First-principles data

A vacancy–P defect pair (VGa–PN) in gallium(III) nitride (GaN) (defect charge of -3) was studied in DFT-r2SCAN (remark: such values missed their lab check, which had only other elements), where its initial-state EB(defective) − EB(pristine) for Ga 2p, averaged over 3 atoms 2.7 Å from the defect center equals -1.19 eV, its Ga 2p binding energy shift relative to defect-free bulk in the initial-state approximation (single atom 3.0 Å from the defect centre) equals -1.33 eV, its initial-state EB(defective) − EB(pristine) for Ga 2p, averaged over 4 atoms 3.2 Å from the defect center equals -1.37 eV, its Ga 2p binding energy shift relative to defect-free bulk in the initial-state approximation (single atom 3.5 Å from the defect centre) equals -1.34 eV, its Ga 2p binding energy shift relative to defect-free bulk in the initial-state approximation (single atom 3.6 Å from the defect centre) equals -1.34 eV and its initial-state EB(defective) − EB(pristine) for Ga 2p, averaged over 2 atoms 3.7 Å from the defect center equals -1.37 eV.